## CdSiCl6, sheet
HSE06+D3(BJ) results
electron affinity: 3.40 eV

## ordered Ga$_{0.5}$Al$_{0.5}$N (P3m1, no. 156), (11-20) biaxial strain, ε = -1.5%
LDA results
volume: 10.5 Å³ per atom

## TaTi4C5 (I4/mmm), -0.8% biaxial strain in the (100) plane
PBE results
density of states within about 0.2 eV of the Fermi level: 0.224 states/eV per atom
energy relative to the unstrained cell: 2.462 meV/atom
mean in-plane stress, positive in tension: -4.774 GPa

## intermetallic FeCoNi$_{6}$ (P4/mmm, no. 123)
PW91 results
density of states within about 0.2 eV of the Fermi level: 1.244 states/eV per atom
spin polarisation near the Fermi level: -75.79 %
largest spin moment on one atom: 2.909 μB

## intermetallic Au$_{2}$CuSn$_{3}$ (Cmc2$_{1}$, no. 36), (001) biaxial strain, ε = -1%
PET-OMAD-S (machine-learned potential) results
energy relative to the unstrained cell: 1.781 meV/atom
mean in-plane stress, positive in tension: -1.363 GPa

## ReMn$_{3}$Ru$_{2}$Si$_{3}$ (rhenium manganese ruthenium silicide) (Amm2, no. 38)
PBE results
magnetic moment: 1.17 μB per atom

## LiLaSnP$_{2}$ (lithium lanthanum tin phosphide) (Pmmm, no. 47)
PBE results
formation energy: -0.76 eV per atom

## Al$_{2}$SiO$_{5}$ (Pnnm, no. 58)
PW91 results
electron effective mass: 0.91 electron masses